Cu2AgPS4 (Pmn21, orthorhombic), uniaxially strained by +2.4% along [010], zero transverse strain | r2SCAN | mean distance to the nearest neighbour 2.195 Å | shortest distance from Cu to its first shell of neighbours 2.296 Å | longest distance from Cu to its first shell of neighbours 2.333 Å
Ag2MgSiTe4 (I-42m, tetragonal) | PBEsol | bulk modulus 46 GPa
PdZrSi (P-6m2, hexagonal) | r2SCAN | density of states within about 0.4 eV of the Fermi level 0.417 states/eV per atom | Drude plasma energy (mean over directions) 4.408 eV | Drude plasma energy (in the basal plane) 3.653 eV | Drude plasma energy (along c) 5.622 eV | resistivity times mean free path, ρλ (mean over directions) 15.29 10⁻¹⁶ Ω m² | resistivity times mean free path, ρλ (in the basal plane) 20.68 10⁻¹⁶ Ω m²
AuCa2N (R3m, rhombohedral) | WC | calculated band gap 0.63 eV
Ba2P (Pnnm, orthorhombic) | HSE12s (remark: without LO-TO splitting) | top optical phonon 192 cm-1
Cs3PS3 (R3m, rhombohedral) | HSE06 | mean electron mass 0.71 m_e
SnNb2 (Cmmm, orthorhombic) | r2SCAN | density of states within about 0.2 eV of the Fermi level 0.535 states/eV per atom
ZnPt3CaSr (R3m, rhombohedral), uniaxial strain ε = -0.75% along [1-100] | r2SCAN | density of states within about 0.2 eV of the Fermi level 0.280 states/eV per atom | energy relative to the unstrained cell 0.565 meV/atom | uniaxial stress, positive in tension -1.256 GPa
MgCd3Te4 (P-43m) | DD-r²SCANH | calculated band gap 2.33 eV
AlIn4NSb4 (R3m, rhombohedral) | LAK | density of states within about 0.2 eV of the Fermi level 0.138 states/eV per atom
CrNi4 (I4/m) | HSE12s | calculated band gap 0.00 eV
GaZn3Ni3 (R-3m, rhombohedral) | PBEsol (remark: without LO-TO splitting) | top optical phonon 292 cm-1
PtGeS2Se (C2/m, monoclinic) | r²SCAN+rVV10 | calculated smallest direct gap 1.136 eV
WNb2 (I4/mmm, tetragonal) | PET-OMat-S (machine-learned potential) | energy of formation -0.01 eV/atom
Pt3PdBa4Te4 (C2, monoclinic) | PBEsol | energy of formation -1.13 eV/atom
YHBrI (P63mc) | HSE06+D3 (remark: without LO-TO splitting) | top optical phonon 1021 cm-1
Al2CdSe3Te (P1, triclinic) | r2SCAN | static permittivity 8.8
ordered TiMoSe2.5Te1.5 (P3m1, trigonal), (0001)-plane biaxial strain: +3%, cell clamped out of plane | vdW-DF3-opt1 | density of states within about 0.4 eV of the Fermi level 0.392 states/eV per atom | energy relative to the unstrained cell 17.56 meV/atom | mean in-plane stress, positive in tension 4.034 GPa
ordered Cu2ZrSe1.5S1.5 (Cm, monoclinic), (001) in-plane biaxial strain of -1.5% | PBEsol | energy relative to the unstrained cell 2.834 meV/atom | mean in-plane stress, positive in tension -1.604 GPa
GaPt2TiCa (I-4m2, tetragonal) | PET-MAD-S 1.6 (machine-learned potential) | volume 19.2 Å³/atom
Ta2CoAl3 (R-3m) | PBEsol | bulk modulus 184 GPa
SnBa6S8 (Fm-3m, cubic) | LDA | mean electron mass 0.37 m_e
ordered Ba0.5Ca0.5Mg (C2/m, monoclinic) | TM | volume 34.7 Å³/atom
GaZnAsS (R3m, rhombohedral), (0001) in-plane biaxial strain of +2.25% | DD-RSH-CAM | calculated band gap 1.93 eV